DFT results

Formula; Space group; Method; C 2p electron count per atom (filled states); Occupied C 2p band center relative to the valence band maximum [eV]; H 1s electron count per atom (filled states); Occupied H 1s band center relative to the valence band maximum [eV]; O 2p electron count per atom (filled states); Occupied O 2p band center relative to the valence band maximum [eV]
triclinic C₁₀H₁₂N₆O₄S₂; P-1; r²SCAN+rVV10; 2.6; -4.87; 0.6; -6.04; 4.7; -3.03